compound, space group, system, theory, strain normal to the (0001) plane [%]
Co2Al5, P63/mmc, +3% biaxial strain in the (0001) plane, DFT-r2SCAN, -1.363
GaAl4Sb5, R3m, -0.75% biaxial strain in the (0001) plane, DFT-PBE, 0.379
MnSnO3, R3c, -1% biaxial strain in the (0001) plane, DFT-PBEsol, 1.132
Ga5AlN6, P3m1, +2.4% biaxial strain in the (0001) plane, DFT-PBEsol, -1.168